With r²SCAN0, we obtain for Ca$_7$InMg$_{24}$O$_{32}$ (space group Fmmm) a theoretical E$_g$ of 1.58 eV.
With a fit to the RPA's screening (on r²SCAN's bands), we obtain for NbRhSn half-Heusler an inverse range of the dielectric screening of 1.42 Å⁻¹.
Calculations on AsHf$_2$NiP (space group P6$_3$/mmc) with DFT-r2SCAN yield a bulk modulus B$_0$ of 167 GPa.
With DFT-PBEsol, we obtain for GaLa$_7$O$_{48}$Sb$_8$Ti$_8$(0001) surface (space group P312) a surface energy of 1.04 J m-2.
Calculations on Cd$_{15}$Hg$_8$PdS$_8$Se$_{16}$ (space group P1) with r²SCAN+rVV10 yield a total magnetic moment per atom of 0.00 μB per atom.
Calculations on Lu$_6$O$_{12}$U (space group R$\bar{3}$) with DFT-HSE06 yield a theoretical E$_g$ of 3.58 eV.
Calculations on L12 MnPt$_3$ (space group Pm$\bar{3}$m) with DFT-r2SCAN yield a mass per unit volume of 17.80 g/cm³, an energy above the lowest-energy combination of other phases of -37 meV atom⁻¹, a cohesive energy per atom of 5.58 eV atom⁻¹ and a density of states at the Fermi level of 0.72 per eV per atom.
With r²SCANh, we obtain for Ti7NbO16 (space group Immm) a mass per unit volume of 4.51 g/cm³ and an energy above the lowest-energy combination of other phases of 20 meV atom⁻¹.
With r²SCAN+rVV10, we obtain for La$_4$Pt$_3$Si (space group Pmm2) a bulk modulus B$_0$ of 86 GPa.
With DFT-HSE06, we obtain for Bi$_2$CoFeO$_6$ (space group R3) a theoretical direct gap E$_g$^dir of 3.06 eV.
Calculations on La$_2$O$_9$Ti$_3$ (space group C2/m) with the study of doping limits (r²SCAN, against HSE06's band edges) yield a CBM energy minus n-type Fermi-level pinning energy of -0.03 eV.
Calculations on the W$_\text{i}$ defect in rocksaline MgMoN$_2$ with the study of a defect in HSE06 (with r²SCAN's lattice and size correction) yield a depth of the defect donor level from the conduction band edge (HSE06 hybrid functional) of 0.72 eV and a HSE06 energy separation between the deepest defect level and the nearest band edge of 0.41 eV.